compound & space group & system & method & remark & result & experiment \\
\hline
HfCrCo & Amm2, #38 & (213)-oriented surface & r2SCAN & - & surface energy σ 2.30 J/m2 & - \\
BiScTe$_3$ & R3m, #160 & - & r2SCAN & - & energy separation to the next band at the valence band maximum 0.52 eV & - \\
AgHg$_2$GaS$_4$ & Pmn2$_1$, #31 & - & r2SCAN+rVV10 & - & volume 23.4 A^3/atom & - \\
YPdIn$_5$ & P4/mmm, #123 & - & r2SCAN & - & magnetic moment per atom 0.00 μB/atom & - \\
Ca$_2$Bi$_2$Se$_5$ & P-3m1, #164 & - & r2SCAN & - & density 5.76 g/cc; decomposition energy (negative if stable) 14 meV per atom; crystal binding energy relative to isolated atoms 3.63 eV atom⁻¹ & - \\
beta′-MoO$_3$ & - & (001)-oriented surface & r2SCAN & - & valence band maximum below the vacuum level 8.03 eV & MoO3 (Pnma): ionisation energy = 9.5 eV \\
Bi$_2$SnTe$_4$ & R-3m, #166 & - & r2SCAN+rVV10 & - & density 7.29 g/cc; decomposition energy (negative if stable) 0 meV per atom; crystal binding energy relative to isolated atoms 2.93 eV atom⁻¹ & density = 7.49 g/cm³ (trigonal, calculated from lattice parameters) \\
Pr$_3$Th$_5$As$_8$ & R-3m, #166 & P interstitial (P$_{\mathrm{i}}$) & r2SCAN+rVV10 & 4f moments left out & ΔV on adding one P atom 22.0 Å^3; Δμ$_{tot}$ of the cell upon incorporation of a single P atom 0.00 μ_B & - \\